First-principles data

bare C54-TiSi2(001), surface Si atom (bonded to H, 3 Ti and 2 Si; 0.1 Å above the adsorbate-free surface's top heavy atom) beside reacted HCl (split into Cl (on Ti) and H (on Si and Ti)), coverage 0.64 per nm² | RPBE ΔSCF on r²SCAN+rVV10 geometries (remark: its lab check passed, but had no case like this; the thin slab distorts; the surface is metastable, as it has a lower form; includes a rearrangement of the slab; other products may be lower) | Si 2p3/2 BE (vs. E_F, one-point calibration to experiment) 99.48 eV | Si 2p3/2 BE shift from the substrate signal 0.40 eV
unpassivated silicon (100) in the p(2×2) tilted-dimer structure, surface Si atom (bonded to 4 Si, and to Hf of the adsorbate; 1.6 Å below the adsorbate-free surface's top heavy atom) beside reacted HfCl4 (split into Cl2Hf (on Si) and 2 × Cl (on Si)), coverage 0.85 per nm² | r²SCAN ΔSCF on r²SCAN+rVV10 geometries (remark: its lab check passed, but had no case like this; other products may be lower) | BE(Si 2p3/2) relative to E_vac of the surface prior to adsorption (single-line experimental calibration) 104.25 eV | Si 2p3/2 BE shift from the substrate signal 0.01 eV | Si 2p3/2 BE shift from the substrate line (initial-state part only) 0.02 eV | screening component of the substrate-referenced silicon 2p3/2 binding-energy shift -0.01 eV
pristine CoSi2(111) terminated by a complete Si–Co–Si triple layer, surface Si atom (bonded to 3 Co and 2 Si, and to N of the adsorbate; 0.1 Å above the adsorbate-free surface's top heavy atom; one of 3 alike) beside intact adsorbed Zr(NMe2)4, coverage 0.91 per nm² | RPBE ΔSCF on r²SCAN+rVV10 geometries (remark: its lab check passed, but had no case like this) | Si 2p3/2 BE (vs. E_F, one-point calibration to experiment) 99.46 eV | Si 2p3/2 BE shift from the substrate signal -0.03 eV
dried a-SiO2 slab with a free OH coverage of 1.4 nm⁻² and strained Si exposed at the surface, Si atom (bonded to 3 H and N; one of 3 alike) of intact adsorbed trisilylamine, coverage 0.69 per nm² | r²SCAN ΔSCF on r²SCAN+rVV10 geometries (remark: its lab check passed, but had no case like this; one small patch, and a learned potential made the glass; the surface is metastable, as it has a lower form; at best metastable, as a reacted form is lower) | BE(Si 2p3/2) relative to E_vac of the surface prior to adsorption (single-line experimental calibration) 107.79 eV | Si 2p3/2 BE shift from the substrate signal -1.02 eV | Si 2p3/2 BE shift from the substrate line (initial-state part only) -0.70 eV | screening component of the substrate-referenced silicon 2p3/2 binding-energy shift -0.32 eV
(2×2)-O/Ru(0001) (0.25 ML, hcp hollow), Si atom (bonded to C and 3 Cl) of intact adsorbed Si(nPr)Cl3, coverage 0.99 per nm² | PBEsol ΔSCF on r²SCAN+rVV10 geometries (remark: its lab check passed, but had no case like this; at best metastable, as a reacted form is lower) | Si 2p3/2 BE (vs. E_F, one-point calibration to experiment) 102.51 eV
bare amorphous InGaZnO4, Si atom (bonded to 3 Cl and Si) of intact adsorbed Si2Cl6, coverage 0.86 per nm² | HSE06 ΔSCF on r²SCAN+rVV10 geometries (remark: its lab check passed, but had no case like this; one small patch, and a learned potential made the glass; at best metastable, as a reacted form is lower) | BE(Si 2p3/2) relative to E_vac of the surface prior to adsorption (single-line experimental calibration) 108.47 eV
Ir(111), with a quarter layer of O in fcc hollows (2×2), Si atom (in C4H12NSi; bonded to N and 2 C, and to O of the surface) of reacted SiMe3(NMe2) (split into C4H12NSi (on Ir and O) and CH3 (on O)), coverage 0.98 per nm² | PBEsol ΔSCF on r²SCAN+rVV10 geometries (remark: its lab check passed, but had no case like this; other products may be lower) | Si 2p3/2 BE (vs. E_F, one-point calibration to experiment) 101.57 eV
(0001)-oriented α-Al2O3 with its surface hydroxylated to 15.3 bridging OH per nm², Si atom (bonded to 4 F, and to O of the surface) of intact adsorbed SiF4, coverage 0.73 per nm² | PBEsol ΔSCF on r²SCAN+rVV10 geometries (remark: its lab check passed, but had no case like this; a bond of the surface opens) | BE(Si 2p3/2) relative to E_vac of the surface prior to adsorption (single-line experimental calibration) 108.07 eV